First-principles data

| Compound | Space group | Case | Functional | E_surf [J m⁻²] |
|---|---|---|---|---|
| Ti₅In₂Sn(100) | I4/mmm | 10.3 Å film | SevenNet-0 (machine-learned potential) | 1.34 |
| Sn₂NiF₆(101̄0) | P3̄ | 15.2 Å film | HSE06 hybrid DFT | -0.10 |